Computed values

We ran HSE06-D3(BJ)//r²SCAN+rVV10 on the reaction Hf-N-H* + Ti(NMe2)4 → Hf-N-Ti(NMe2)3* + HNMe2 (next cycle's ligand exchange; following N-H* + HfCl4 → N-HfCl3* + HCl and then N-HfCl3* + NH3 → N-HfCl2(NH2)* + HCl and then N-HfCl2(NH2)* + NH3 → N-HfCl(NH2)2* + HCl and then N-HfCl(NH2)2* + NH3 → N-Hf(NH2)3* + HCl; the grafted Hf is bonded to one N and two NH2 of the surface) on β-Si3N4(0001) with 6.0 NH2 and 6.0 NH per nm² (1.50 nm² cell) (remark: not checked against measurements) and found that its pre-reaction adsorption energy, negative when bound is -0.82 eV, its reaction energy ΔE, separated reactants → separated products is -0.55 eV, its reaction energy at the most stable site found, from separated reactants to separated products is -0.77 eV, its energy of the adsorbed products relative to the separated reactants, before desorption is -0.94 eV and its energy required to desorb the gaseous product is 0.38 eV.

When the ligand transfer F* + Al(CH3)3 → CH3* + AlF(CH3)2, which hands CH3 to a top Si atom (originally bonded to 3 O and 1 F) on F-covered α-cristobalite SiO2(101), 4.9 F per nm² (1.63 nm² cell) is calculated with r²SCAN+rVV10 (remark: not checked against measurements), the binding energy of the reactant on the surface before reaction (negative if bound) is -0.49 eV, the overall reaction energy, separated reactants to separated products is -0.74 eV, the ΔE from separated reactants to adsorbed products, prior to desorption is -1.43 eV and the E_des(product) is 0.69 eV.

We ran HSE06-D3(BJ)//r²SCAN+rVV10 on the reaction Ge2H6(g) → GeH3* + GeH3* (dissociative adsorption) at the two atoms of one dimer (bare Si and bare Si) on H-precovered Si(001)-(2×1), reaction site excepted, with one Sb atom in the subsurface directly under the site (2.36 nm² cell) (remark: not checked against measurements) and found that its pre-reaction adsorption energy, negative when bound is -0.64 eV and its overall reaction energy, from the separated reactants to the product is -1.80 eV.

When the etch step (*Si)SiCl3 + HCl(g) → *SiH + SiCl4(g) (HCl breaking the last Si-Si back bond; once the site has reacted with 2 HCl) on Si(100)-(2×1):H with one H on each dimer atom (1.18 nm² cell) is calculated with r²SCAN+rVV10 (remark: not checked against measurements), the binding energy of the reactant on the surface before reaction (negative if bound) is -0.17 eV.

We ran RPBE//r²SCAN+rVV10 on the reaction Zn(C2H5)2(g) → ZnC2H5* + C2H5* (dissociative adsorption) at the two atoms of one dimer (bare As and bare As) on clean GaAs(001)-c(4×4)β surface (the dimer is the middle one of its block, 1.28 nm² cell) (remark: not checked against measurements) and found that its pre-reaction adsorption energy, negative when bound is 0.43 eV.

When the etch step *Ge + *OH + HF(g) → *Ge-F + H2O(g) (HF turning OH into H2O; once the site has reacted with 1 HF) on clean (110) facet of rutile-structured GeO2 (1.07 nm² cell) is calculated with rev-vdW-DF2//r²SCAN+rVV10 (remark: not checked against measurements; sensitive to the slab's thickness), the binding energy of the reactant on the surface before reaction (negative if bound) is -0.50 eV, the overall reaction energy, separated reactants to separated products is 1.44 eV, the reaction energy from the separated reactants to the separated products, at the best site found is 0.26 eV and the ΔE from separated reactants to adsorbed products, prior to desorption is -0.45 eV.

When the reaction Mg(C5H5)2(g) → MgC5H5* + C5H5* (dissociative adsorption; MgC5H5 goes to the P atom and C5H5 to the Ga atom) at two bonded surface atoms (bare Ga and bare P) on clean GaP (110) (1.25 nm² cell) is calculated with rev-vdW-DF2//r²SCAN+rVV10 (remark: not checked against measurements), the pre-reaction adsorption energy, negative when bound is -1.06 eV and the overall reaction energy, from the separated reactants to the product is -0.56 eV.

We ran rev-vdW-DF2//r²SCAN+rVV10 on the reaction SiHCl3(g) → SiHCl2* + Cl* (dissociative adsorption) at the two atoms of one dimer (bare Si and bare Si) on H-precovered Si(001)-(2×1), reaction site excepted, with one P atom in the subsurface directly under the site (2.36 nm² cell) (remark: not checked against measurements) and found that its pre-reaction adsorption energy, negative when bound is -0.39 eV and its overall reaction energy, from the separated reactants to the product is -1.46 eV.

We ran HSE06-D3(BJ)//r²SCAN+rVV10 on the reaction B2H6(g) → BH3* + BH3(g) (dissociative adsorption) at the two atoms of one dimer (bare Ge and bare Ge) on H-terminated Si0.75Ge0.25(001)-(2×1) apart from the reaction site, pseudomorphically strained to Si (−1.0%) (2.36 nm² cell) (remark: not checked against measurements; one random arrangement of the alloy) and found that its pre-reaction adsorption energy, negative when bound is -0.37 eV and its reaction energy ΔE, separated reactants → separated products is 0.55 eV.

We ran rev-vdW-DF2//r²SCAN+rVV10 on the reaction O-H* + Hf(NMe2)4 → O-Hf(NMe2)3* + HNMe2 (first ligand exchange) on hydroxylated m-ZrO2(001) with 7.5 bridging OH groups per nm² (1.07 nm² cell) (remark: not checked against measurements; crowded by its periodic images) and found that its pre-reaction adsorption energy, negative when bound is -1.61 eV.

When the reaction N-AlEt2* + H → N-AlEt(CH2CH2)* + H2 (hydrogen abstraction by a radical; following N-H* + AlEt3 → N-AlEt2* + C2H6; the grafted Al is bonded to one N and one NH2 of the surface) on AlN(10-10) with NH2 and H coadsorbed on all surface Al and N sites, respectively (one per site) (0.93 nm² cell) is calculated with r²SCAN+rVV10 (remark: not checked against measurements; no other adsorption site was searched), the reactant E_ad (negative for exothermic adsorption) is -0.05 eV.

We ran HSE06-D3(BJ)//r²SCAN+rVV10 on the etch step Br2(g) → Br (on 1 Hf and 1 O) + Br (on 2 Hf) (Br2 breaking its Br-Br bond) on bare monoclinic HfO2(-111) (1.31 nm² cell) (remark: not checked against measurements) and found that its binding energy of the reactant on the surface before reaction (negative if bound) is -0.88 eV and its reaction energy ΔE_r from the isolated reactants to the product is -1.18 eV.